Simulation summary

At the r2SCAN level, SnGeS₄ (space group Pc) shows a calculated VBM–CBM gap of 2.45 eV.
At the r2SCAN-L level, Ba3In3Ge2SbO14 (space group P321) shows a calculated VBM–CBM gap of 2.83 eV.
According to HSE06+D3(BJ), HfSnSe₃S (space group Cm) has a calculated VBM–CBM gap of 1.20 eV.
At the r2SCAN+D3(BJ) level, SBr (space group Aea2) (P = 2 GPa) shows a calculated VBM–CBM gap of 1.85 eV.